When monoclinic ZrTiMn2Co2 in Pc is calculated with LDA (remark: doubtful: it includes the strain energy of another functional's geometry), the relative energy E_rel (reference: P-4m2 ordering) is -15.26 meV/atom. When orthorhombic Rb2CaMgSb2 in Ima2 is calculated with r2SCAN, the relative energy E_rel (reference: P-4m2 ordering) is 3.748 meV/atom. When La2RhPdB2N2 in C222 is calculated with HSE06 (remark: doubtful: it includes the strain energy of another functional's geometry), the relative energy E_rel (reference: P-4m2 ordering) is -6.885 meV/atom. We ran PBEsol on monoclinic Hg4SSe2Te in C2 and found that its relative energy E_rel (reference: P-4m2 ordering) is -0.995 meV/atom. When orthorhombic In4PAsSb2 in Pmm2 is calculated with PBEsol, the relative energy E_rel (reference: P-4m2 ordering) is -5.091 meV/atom. When tetragonal ordered AlAs0.75Sb0.25 in I-42m is calculated with r2SCAN+rVV10 (remark: doubtful: it includes the strain energy of another functional's geometry), the relative energy E_rel (reference: P-4m2 ordering) is -1.341 meV/atom. When Ga4NPAs2 in C2 is calculated with SOGGA11, the relative energy E_rel (reference: P-4m2 ordering) is -4.376 meV/atom. When orthorhombic ordered Cs0.5K1.5S in Fmmm is calculated with vdW-DF-C09 (remark: doubtful: it includes the strain energy of another functional's geometry), the relative energy E_rel (reference: P-4m2 ordering) is -2.066 meV/atom. When Ti2MnPt2CoAl2 in C2 is calculated with r2SCAN (remark: not the ground state; doubtful), the relative energy E_rel (reference: P-4m2 ordering) is -0.777 meV/atom. When orthorhombic Mg2CdZnTe4 in Pmm2 is calculated with r2SCAN, the relative energy E_rel (reference: P-4m2 ordering) is -3.198 meV/atom. When rhombohedral NiSiP2 in R3m is calculated with PET-OMat-S (machine-learned potential), the relative energy E_rel (reference: P-4m2 ordering) is 2.419 meV/atom.